Simulation summary

crystal; symmetry; functional; electron effective mass [m_0]
ErMn2O5; Pbam; r2SCAN+U; 4.30
AcH2At; P-3m1, No. 164; r2SCAN+rVV10; 0.76